DFT results

Eu-124 (Ba2Cu4EuO8) was studied in r²SCAN, where its net magnetic moment equals 0.00 μB/atom.